First-principles data

Within HSE06 + spin-orbit coupling, the InAs0.75P0.125Sb0.125/GaAs0.25P0.0625Sb0.6875 heterojunction, coherently strained to (001)-oriented GaSb is found to have a band offset CBM(second layer) − CBM(first layer) of 0.463 eV, a band offset VBM(first layer) − VBM(second layer) of -0.415 eV, a calculated Eg(first layer) of 0.231 eV and a calculated Eg(second layer) of 0.279 eV.
Within r²SCAN+rVV10, Cu2O(111) with a ZnGa2O4(111) overlayer, lattice match 2 is found to have an interfacial work of separation of 1.78 J/m^2, a shortest interfacial contact distance of 1.87 Å and an interfacial dipole shift of -0.601 eV.
Within r²SCAN+rVV10 with HSE06 band edges, Li2CeP2(0001) grown on Ge(111) is found to have a band offset VBM(film) − VBM(substrate) of -0.249 eV and a band offset CBM(film) − CBM(substrate) of 0.516 eV.
Within r2SCAN, Sc2Ge2O7 [P21/c] is found to have a net spin moment of 0.0 μB/atom.